compound	symmetry	functional	bulk modulus B_0 [GPa]
C₁₇H₁₄CuN₃S	#2	r²SCAN+rVV10	15
manganese titanium telluride MnTi₃Te₆	#148	r²SCAN	40
HfRhIrZn	F-43m	r²SCAN	215
TiNb5C4	C2/m	r²SCAN	235